DFT results

HSE06 run on O_i near the a-HfO2/a-InGaZn4O7 interface, charge-dependent bonding (+2: 3 Hf + 1 O, -2: 4 Hf), 2.4 Å within a-HfO2 from interface 1 (remark: one site in one model; includes a wider rearrangement of the stack; the defect moves or rebonds away from this site; not converged with the cell's size; this method missed its lab check) finished: ε(0/-2) − E_VBM, a-InGaZn4O7 = 2.13 eV, CTL (0/-2) depth below the a-InGaZn4O7 CBM = 0.34 eV, ε(0/-2) − E_VBM, a-HfO2 = 1.95 eV, CTL (0/-2) depth below the a-HfO2 CBM = 3.60 eV